| compound | space group | system | method | result |
|---|---|---|---|---|
| double perovskite AlSr2SbO6 | - | - | r2SCAN | ΔEf -2.8 eV per atom |
| SnCdAg2Te3S | Cm | - | r2SCAN+rVV10 | volumetric mass density 5.83 g/cm3; E_hull (compound itself excluded from the hull) 53 meV per atom; cohesive energy 2.98 eV per atom |
| orthorhombic FeBiO3 | - | - | r2SCAN+U+rVV10 | minimum eigenvalue of the hole effective-mass tensor 1.21 mₑ; hole effective mass in the heaviest direction 4.25 mₑ; depth of the highest opposite-spin valence state below the valence band maximum 0.00 eV; splitting between the top two valence bands at the VBM 0.17 eV |
| Hf2YN3 | P-3m1 | - | r2SCAN | modulus of elasticity in shear 169 GPa; elastic modulus 412 GPa |
| Fe6Ga2B | Fm-3m | elements: metals | r2SCAN | minimum swap energy ΔE_swap over pairs of unlike atoms 1.19 eV |
| Sr2PdAl2 | Immm | - | r2SCAN | net magnetic moment μ 0.0 Bohr magnetons per atom |
| natisite-type TiNa2GeO5 | - | - | r2SCAN | position of the hole polaron level relative to the valence band edge 1.64 eV; self-trapping energy of the hole polaron 0.516 eV |
| Sb2Te2S | R-3m | start: HSE06 | G₀W₀@HSE06 | minimum direct energy gap Eg from HSE06-based G₀W₀ 0.44 eV; smallest vertical gap relative to the band gap Eg, both from HSE06-based G₀W₀ 0.00 eV |